DFT results

Within MEAM (force field), gamma′-Pt3Al (biaxial ε∥ = -1.6%, (110) plane) is found to have a strain energy of 8.244 meV/atom and a mean in-plane stress (negative in compression) of -5.684 GPa.
La2Rh3Ge in R-3m (-3% biaxial strain in the (0001) plane) was studied in HSEsol, where its atomic volume equals 17.6 Å^3/atom.
Al6P5As in C222, #21 was studied in DD-r2SCANH, where its computed min. direct gap equals 2.426 eV.
Mg2LaZnHg in Cmcm was studied in HSE06, where its formation energy equals -0.35 eV/atom.
Sr2Bi2Se7 in Imma, #74 was studied in r2SCAN, where its atomic volume equals 30.8 Å^3/atom.
BaCl4 in P-1, #2 was studied in HLE16, where its direction-averaged optical dielectric constant equals 3.176 and its static refractive index n(0) averaged over directions equals 1.782.
Within r2SCAN, HfZrGe2Sb2 in Imma, #74 is found to have a formation energy of -0.59 eV/atom.
CsKBe2Br6 in Cm, #8 (biaxial ε∥ = -0.75%, (100) plane) was studied in r2SCAN, where its lowest zone-centre optic mode frequency (negative when imaginary) equals 14.12 cm^-1, its direction-averaged optical dielectric constant equals 2.775 and its static refractive index n(0) averaged over directions equals 1.666.
HfTi2O6 in Cm, #8 was studied in r2SCAN, where its mh* (harmonic average over directions) equals 1.601 m_e.
Within WC, B3As2Sb in Imm2, #44 is found to have a computed min. direct gap of 1.312 eV.
Within BEEF-vdW, HfTaPdSi2 in Cm, #8 is found to have an atomic volume of 16.0 Å^3/atom.
SrCaZrPbO6 in R3 was studied in PBEsol, where its formation energy equals -2.57 eV/atom.
PdAg7 in Fm-3m, #225 was studied in r2SCAN, where its mass per unit volume equals 10.57 g/cc, its mean nearest-neighbour distance equals 2.881 Å, its a equals 8.149 Å and its mean distance between the silver site and the 12 closest atoms equals 2.881 Å.
Within Stillinger-Weber (force field), Hg2Zn3S5 in R3m (+1% uniaxial strain along [11-20]) is found to have an atomic volume of 21.9 Å^3/atom.
Within HSE12s, ZnCu2 in Fd-3m is found to have an atomic volume of 13.6 Å^3/atom.
RbPbSbBr6 in P312, #149 was studied in HSE06, where its largest normal-mode wavenumber at the simulation cell's Brillouin-zone center equals 157.5 cm^-1.